| crystal | case | functional | remark | result |
|---|---|---|---|---|
| the reaction Ru(dmbd)(CO)3* + O* → Ru(dmbd)(CO)2* + CO2* on Ru(10-15) precovered with 5.9 O per nm² | 1.69 nm² cell, dmbd: 2,3-dimethylbutadiene | harmonic transition-state theory on RPBE//rev-vdW-DF2 | the layer rearranges into a higher form than its reference, and a lower one may exist; the search may have missed a lower arrangement of the layer; may be too fast, as any rise to the separated fragments isn't counted | 200 °C forward rate constant per site at unit coverages, log10(k/s⁻¹) -1.4; 300 °C forward rate constant per site at unit coverages, log10(k/s⁻¹) 1.1; 400 °C forward rate constant per site at unit coverages, log10(k/s⁻¹) 2.9 |
| HCOOH* → COOH* + H* on EtCp-precovered Rh(211) (1.7 EtCp/nm²) | surface cell area 1.78 nm² | harmonic transition-state theory on r2SCAN+rVV10//rev-vdW-DF2 | the same calculation in rev-vdW-DF2 missed its lab check on clean surfaces' barriers; the slab's lower magnetic state isn't used | lg(k_fwd/s⁻¹) at 200 °C 12.2; lg(k_fwd/s⁻¹) at 300 °C 12.2; lg(k_fwd/s⁻¹) at 400 °C 12.2; log10 of the reverse rate constant in s⁻¹ at 300 °C, per site at unit coverages 5.2 |
| the reaction Al(CH3)2Cl* → Al(CH3)Cl* + CH3* on Al/Sc-terminated Al3Sc(111) precovered with 4.3 N(CH3)2 per nm² | 1.16 nm² cell | harmonic transition-state theory on r2SCAN+rVV10//rev-vdW-DF2 | the same calculation in rev-vdW-DF2 missed its lab check on clean surfaces' barriers; the surface itself rearranges; the layer rearranges into a higher form than its reference, and a lower one may exist; an adsorbed state may be short-lived; the saddle has no imaginary mode on a rigid slab; may be too fast, as any rise to the separated fragments isn't counted | lg(k_fwd/s⁻¹) at 200 °C -10.7; lg(k_fwd/s⁻¹) at 300 °C -6.8; lg(k_fwd/s⁻¹) at 400 °C -4.1 |
| the reaction Ni(EtCp)* → Ni* + (EtCp)* on Al-terminated NiAl(100) | - | harmonic transition-state theory on RPBE//rev-vdW-DF2 | - | lg(k_fwd/s⁻¹) at 200 °C -3.5; lg(k_fwd/s⁻¹) at 300 °C -0.8; lg(k_fwd/s⁻¹) at 400 °C 1.1; log10 of the reverse rate constant in s⁻¹ at 300 °C, per site at unit coverages 0.9 |
| reaction Hf(CH3O)(MeCp)2(NH3)* → Hf(CH3O)(MeCp)2* + NH3* on Hf/N-terminated HfN(100) | - | harmonic transition-state theory on RPBE//rev-vdW-DF2 | - | lg(k_fwd/s⁻¹) at 200 °C 5.7; lg(k_fwd/s⁻¹) at 300 °C 6.9; lg(k_fwd/s⁻¹) at 400 °C 7.7; log10 of the reverse rate constant in s⁻¹ at 300 °C, per site at unit coverages -0.3 |
| reaction Co(Me-amd)2* → Co(Me-amd)* + Me-amd* on Co/Si-terminated CoSi(100) precovered with 6.4 Cl per nm² | 1.56 nm² cell, Me-amd: N,N'-dimethylacetamidinate | harmonic transition-state theory on RPBE//rev-vdW-DF2 | the barrier may be far too high, as the path may not begin at the reactant's lowest pose; no saddle, and the path may rise further; may be too fast, as any rise to the separated fragments isn't counted; DFT didn't follow the whole path; the reactant is unbound in this method, so this means little | lg(k_fwd/s⁻¹) at 200 °C 5.3; lg(k_fwd/s⁻¹) at 300 °C 6.7; lg(k_fwd/s⁻¹) at 400 °C 7.7 |
| the reaction Ir(hfac)(CO)2* → Ir(hfac)(CO)* + CO* on Ir(111) precovered with 15.5 Zn per nm² | 1.61 nm² cell, hfac: hexafluoroacetylacetonate | harmonic transition-state theory on rev-vdW-DF2 | this method missed its lab check on clean surfaces' barriers; may be too fast, as any rise to the separated fragments isn't counted | lg(k_fwd/s⁻¹) at 200 °C -0.5; lg(k_fwd/s⁻¹) at 300 °C 1.9; lg(k_fwd/s⁻¹) at 400 °C 3.5; log10 of the reaction probability per gas-surface collision at 300 °C -7.0 |
| cyclo[CCCHCHCHCH]* → CCHCHCHCHC* on Pt(111) | - | harmonic transition-state theory on optB88-vdW//rev-vdW-DF2 | the same calculation in rev-vdW-DF2 missed its lab check on barriers | lg(k_fwd/s⁻¹) at 200 °C -1.2; lg(k_fwd/s⁻¹) at 300 °C 1.4; lg(k_fwd/s⁻¹) at 400 °C 3.1; log10(k_rev/s⁻¹) at 300 °C 0.7 |
| WO(C6H6)* → WO* + C6H6* on W(110) | - | harmonic transition-state theory on rev-vdW-DF2 | this method missed its lab check on barriers; an adsorbate's ring lies on the surface, and has nearly left its metal | lg(k_fwd/s⁻¹) at 200 °C 3.5; lg(k_fwd/s⁻¹) at 300 °C 5.3; lg(k_fwd/s⁻¹) at 400 °C 6.5 |
| surface step ZrBr_ads → Zr_ads + Br_ads on D0_23-ZrAl3(110) (Al-terminated) | - | harmonic transition-state theory on RPBE//rev-vdW-DF2 | - | lg(k_fwd/s⁻¹) at 200 °C -0.3; lg(k_fwd/s⁻¹) at 300 °C 2.0; lg(k_fwd/s⁻¹) at 400 °C 3.5; log10 of the reverse rate constant in s⁻¹ at 300 °C, per site at unit coverages 9.1 |
| CH3CHCH2(a) → CH3CHCH(a) + H(a) on the Al-terminated (10-11) face of Ni2Al3 | - | harmonic transition-state theory on optB88-vdW//rev-vdW-DF2 | the same calculation in rev-vdW-DF2 missed its lab check on barriers | lg(k_fwd/s⁻¹) at 200 °C 1.2; lg(k_fwd/s⁻¹) at 300 °C 3.4; lg(k_fwd/s⁻¹) at 400 °C 4.9; log10 of the reverse rate constant in s⁻¹ at 300 °C, per site at unit coverages 5.3; log10 of the reaction probability per gas-surface collision at 300 °C -0.3 |
| dissociation of adsorbed MoOBr into adsorbed MoO and Br on Mo/Si-terminated tetragonal MoSi2(110) | - | harmonic transition-state theory on r2SCAN+rVV10//rev-vdW-DF2 | the same calculation in rev-vdW-DF2 missed its lab check on barriers | lg(k_fwd/s⁻¹) at 200 °C -7.4; lg(k_fwd/s⁻¹) at 300 °C -3.9; lg(k_fwd/s⁻¹) at 400 °C -1.5; log10 of the reverse rate constant in s⁻¹ at 300 °C, per site at unit coverages 7.7 |
| the reaction Al(C2H5)2(acac)* → Al(C2H5)(acac)* + C2H5* on Al/Cu-terminated θ-CuAl2(101) | acac: acetylacetonate | harmonic transition-state theory on optB88-vdW//rev-vdW-DF2 | the same calculation in rev-vdW-DF2 missed its lab check on barriers; the saddle has no imaginary mode on a rigid slab; the surface itself rearranges; the barrier may be too low, as DFT didn't follow the whole path; the barrier may be far too high, as the path may not begin at the reactant's lowest pose | lg(k_fwd/s⁻¹) at 200 °C 1.6; lg(k_fwd/s⁻¹) at 300 °C 3.4; lg(k_fwd/s⁻¹) at 400 °C 4.7; log10 of the reverse rate constant in s⁻¹ at 300 °C, per site at unit coverages -1.9; log10 of the reaction probability per gas-surface collision at 300 °C -5.0 |
| elementary step W(CH3)6* → W(CH3)5* + CH3* on the Si-terminated tetragonal WSi2(112) slab bearing 4.8 I per nm² | surface cell area 1.24 nm² | harmonic transition-state theory on optB88-vdW//rev-vdW-DF2 | the same calculation in rev-vdW-DF2 missed its lab check on clean surfaces' barriers; the barrier may be too high, as the path starts above the reactants' lowest state; the surface itself rearranges; the layer rearranges into a higher form than its reference, and a lower one may exist; the path may rise further; only an estimate, as no saddle converged; may be too fast, as any rise to the separated fragments isn't counted | lg(k_fwd/s⁻¹) at 200 °C 4.3; lg(k_fwd/s⁻¹) at 300 °C 5.6; lg(k_fwd/s⁻¹) at 400 °C 6.5; base-10 logarithm of the reaction probability per incident gas molecule at 300 °C, if not blocked by the layer -6.6 |
| reaction Ti(CH3)2Cp2* + H* → Ti(CH3)Cp2* + CH4* on Si/Ti-terminated Ti5Si3(0001) | - | harmonic transition-state theory on optB88-vdW//rev-vdW-DF2 | the same calculation in rev-vdW-DF2 missed its lab check on barriers; the program warned about an electronic state | 200 °C forward rate constant per site at unit coverages, log10(k/s⁻¹) -10.6; 300 °C forward rate constant per site at unit coverages, log10(k/s⁻¹) -6.3; 400 °C forward rate constant per site at unit coverages, log10(k/s⁻¹) -3.2 |
| decomposition of surface-bound N2O to surface-bound NO and N on Mo(110) with 1.7 coadsorbed C6H6 per nm² | surface cell area 1.75 nm² | harmonic transition-state theory on optB88-vdW//rev-vdW-DF2 | the same calculation in rev-vdW-DF2 missed its lab check on clean surfaces' barriers; an adsorbed state may be short-lived; it may split as it lands; the barrier may be too high, as the path starts above the reactants' lowest state; the layer rearranges into a higher form than its reference, and a lower one may exist; a lower path, on which other bonds change too, may exist | lg(k_fwd/s⁻¹) at 200 °C 5.4; lg(k_fwd/s⁻¹) at 300 °C 6.8; lg(k_fwd/s⁻¹) at 400 °C 7.8 |